Crystal, Symmetry, Case, Method, Remark, Result
Al₃NbRh₂(110) surface, P4/mmm, 6.2 Å thick layer, DFT-r2SCAN, -, specific surface energy 2.08 J/m2
CsMo3S3, P63/m, "(0001) surface, 8.8 Å film", DFT-PBEsol, -, ionization energy 4.20 eV
Al₉NbTi₂(001) surface, Immm, 17.2 Å thick layer, r²SCAN+rVV10+SOC, doubtful: it includes the strain energy of another functional's geometry, specific surface energy 2.15 J/m2
Sc4RhNi2Zn, R-3m, "Ru substituting for Rh, 1 in 4", DFT-r2SCAN, -, electronic DOS in a window of about ±0.4 eV centered on the Fermi energy 0.598 states/eV per atom
C₂SnZr₃ MAX phase, -, "Mo on the Zr site (3-fold site), 1 out of 18", optB88-vdW, -, electronic DOS in a window of about ±0.4 eV centered on the Fermi energy 0.346 states/eV per atom
Bi₂CdSn, I4̄2d, -, PET-OMAD-S (machine-learned potential), -, V/N 37.4 Å^3/atom
Al₃Ge₂Hf₃Pt(101̄0) surface, P6̄2m, 11.7 Å thick layer, HSE12s, -, work function Φ 3.65 eV
AlRu₄TaTi₂, R3m, -, vdW-DF-cx, -, electronic DOS in a window of about ±0.4 eV centered on the Fermi energy 0.182 states/eV per atom
BiLuO₄(010) surface, C2/c, 10.9 Å thick layer, TM, -, calculated VBM–CBM gap 1.20 eV
N₄NbTiW₂, Amm2, "F on the N site (next to 2 Nb, 1 Ti and 3 W), 1 out of 12", DFT-r2SCAN, -, electronic DOS in a window of about ±0.4 eV centered on the Fermi energy 0.258 states/eV per atom
Cl₄MoO, I4, "vanadium on the Mo site, 1 out of 4", HSE06+D3(BJ), -, calculated widest DOS gap near the Fermi level E_F 2.132 eV; calculated energy gap between occupied and unoccupied states 2.132 eV; net spin magnetisation per cell 1 μB; max. atomic spin moment m_s 0.424 μB
PtS₆Sn₂, C2/m, "2D sheet, 1L", HSE12s, -, calculated lowest direct bandgap 2.852 eV
AlGa₂NP₂, P3m1, -, DFT-HSE06, -, calculated energy gap between occupied and unoccupied states 0.000 eV
VSe2, -, sheet, DFT-r2SCAN, -, a 3.347 angstrom; geometric thickness (center to center of the outermost atoms) 3.162 angstrom
RhNi3, P63/mmc, "(0001) surface, 4.1 Å film", SevenNet-0 (machine-learned potential), -, specific surface energy 1.74 J/m2
C15 LaRh2, Fd-3m, "Ag substituting for Rh, 1 in 16", DFT-PBEsol, "doubtful: the average over energy may be far from the value at the Fermi level itself, and can even change the other way", electronic DOS in a window of about ±0.4 eV centered on the Fermi energy 0.613 states/eV per atom